Compound & Case & Theory & Remark & Result \\
\hline
a shorted capacitor of polar (Pca21) Hf0.5Zr0.5O2 (111) between Rh(111) electrodes & 6 cation planes thick, ordered alloy, fcc Rh strained to fit the film, abrupt single-domain model, polarization counted from cubic fluorite, with 1 O removed for each outermost cation at its top interface, polarized toward the top interface & TASK on r2SCAN+rVV10 geometries & not checked against measurements & through-thickness electric field in the film (positive along P, negative against it) -4.6 MV/cm \\
wet-etch step in which HF in water breaks the Ga-N bond of the GaN cluster model Ga(OH)$_{2}$(H$_{2}$O)-NHGa(OH)$_{2}$(H$_{2}$O) & 3 further explicit waters, etchant at 1 mol/L, a path on which the metal first binds the new group & PBE0-D3(BJ)/SMD//B3LYP-D4 & this method missed its lab check; includes the metal's uptake of water; the metal may hold too few waters; forms with a further bridge, which can be much lower, were left out & activation free energy from the separated reactants to the first transition state (Ga–F bond formation) at 25 °C 3.5 kJ mol⁻¹ \\